Simulation summary

C<sub>6</sub>H<sub>10</sub>Cl<sub>4</sub>N<sub>4</sub>Pt (space group P-1), at 0.5 GPa | rev-vdW-DF2 | theoretical lowest direct band-gap energy E<sub>dir</sub>: 2.348 eV
C<sub>2</sub>H<sub>4</sub>N<sub>4</sub> (space group P2<sub>1</sub>/c) | r2SCAN+rVV10 | hole effective mass m<sub>h</sub>* harmonically averaged over directions: 4.593 m0
HfRe<sub>2</sub>S<sub>3</sub>Se<sub>2</sub>Te (space group Cm), -2.4% biaxial strain in the (001) plane, other dimensions held | hybrid DFT (HSE06) | theoretical bandgap: 0.98 eV
K<sub>2</sub>TlBr<sub>3</sub> (space group Immm) | DFT-PBEsol | V/N: 35.2 Å^3/atom